Calculated properties

- RbAt (space group Fm-3m, No. 225): r2SCAN+rVV10 mean Bader charge (Rb) 0.81 e, mean Bader charge (At) -0.81 e
- VRu2Zn (space group Cmcm): r²SCAN mean Bader charge (V) 1.18 e, mean Bader charge (Ru) -0.72 e, mean Bader charge (Zn) 0.25 e
- Zn₈Ni₃Sc₃ (space group Immm, No. 71): r²SCAN mean Bader charge (Sc) 1.57 e, mean Bader charge (Ni) -0.55 e, mean Bader charge (Zn) -0.38 e
- Ga₄Rh₄La₃ (space group C2/m, No. 12): r²SCAN mean Bader charge (La) 1.52 e, mean Bader charge (Rh) -1.17 e, mean Bader charge (Ga) 0.03 e
- YSc2Ir (space group Cmcm): r²SCAN mean Bader charge (Y) 1.22 e, mean Bader charge (Sc) 0.98 e, mean Bader charge (Ir) -3.18 e
- GaPtYCa (space group Amm2, No. 38): r²SCAN mean Bader charge (Ca) 1.34 e, mean Bader charge (Y) 1.65 e, mean Bader charge (Pt) -2.05 e, mean Bader charge (Ga) -0.94 e
- Pt₂CuTe₄ (space group Cmmm, No. 65): r2SCAN+rVV10 mean Bader charge (Cu) 0.19 e, mean Bader charge (Pt) -0.39 e, mean Bader charge (Te) 0.15 e
- MnPdS4 (space group Imma): r²SCAN mean Bader charge (Mn) 1.35 e, mean Bader charge (Pd) 0.60 e, mean Bader charge (S) -0.49 e
- Pt₂NbTi₅ (space group P-4m2, No. 115): r²SCAN mean Bader charge (Ti) 1.01 e, mean Bader charge (Nb) 0.29 e, mean Bader charge (Pt) -2.67 e
- Zn₆AuAg₂ (space group C2/c, No. 15): r²SCAN mean Bader charge (Ag) -0.31 e, mean Bader charge (Au) -0.86 e, mean Bader charge (Zn) 0.25 e
- CdCs₂I₂Cl₂ (space group I4/mmm, No. 139): r2SCAN+rVV10 mean Bader charge (Cs) 0.84 e, mean Bader charge (Cd) 1.09 e, mean Bader charge (I) -0.64 e, mean Bader charge (Cl) -0.74 e
- ScPdB4 (space group Pbam): r²SCAN mean Bader charge (Sc) 1.72 e, mean Bader charge (Pd) -0.15 e, mean Bader charge (B) -0.39 e
- PuI₄ (space group P-1, No. 2): r2SCAN+rVV10 mean Bader charge (Pu) 1.82 e, mean Bader charge (I) -0.45 e
- IrYCaO₆ (space group P-31c, No. 163): r²SCAN mean Bader charge (Ca) 1.65 e, mean Bader charge (Y) 2.25 e, mean Bader charge (Ir) 2.43 e, mean Bader charge (O) -1.06 e
- PaCd₂TlO₆ (space group R3, No. 146): r²SCAN mean Bader charge (Tl) 1.66 e, mean Bader charge (Cd) 1.31 e, mean Bader charge (Pa) 2.94 e, mean Bader charge (O) -1.20 e
- GaPtRhBa₂ (space group P4/nmm, No. 129): r²SCAN mean Bader charge (Ba) 1.23 e, mean Bader charge (Rh) -0.78 e, mean Bader charge (Pt) -1.47 e, mean Bader charge (Ga) -0.20 e
- NiCo₂V (space group P4/mmm, No. 123): r²SCAN mean Bader charge (V) 1.12 e, mean Bader charge (Co) -0.31 e, mean Bader charge (Ni) -0.49 e
- HfNiRhZn (space group I-4m2): r²SCAN mean Bader charge (Hf) 1.64 e, mean Bader charge (Ni) -0.56 e, mean Bader charge (Rh) -1.15 e, mean Bader charge (Zn) 0.07 e
- Mg2Pt3Cu (space group Cmmm): r²SCAN mean Bader charge (Mg) 1.63 e, mean Bader charge (Pt) -1.15 e, mean Bader charge (Cu) 0.19 e
- Sn₂B₂O₅ (space group P1, No. 1): r²SCAN mean Bader charge (Sn) 1.43 e, mean Bader charge (B) 2.43 e, mean Bader charge (O) -1.54 e
- Pd₈Y₂As (space group P4/mmm, No. 123): r²SCAN mean Bader charge (Y) 1.74 e, mean Bader charge (Pd) -0.45 e, mean Bader charge (As) 0.15 e
- Cs3Ag2HgF9 (space group P-3m1): r²SCAN mean Bader charge (Cs) 0.92 e, mean Bader charge (Ag) 1.21 e, mean Bader charge (Hg) 1.32 e, mean Bader charge (F) -0.72 e
- C15 Ir₂Y (space group Fd-3m, No. 227): r²SCAN mean Bader charge (Y) 1.73 e, mean Bader charge (Ir) -0.87 e
- Zr2TiSnO8 (space group P2): r²SCAN mean Bader charge (Zr) 2.70 e, mean Bader charge (Ti) 2.38 e, mean Bader charge (Sn) 2.61 e, mean Bader charge (O) -1.30 e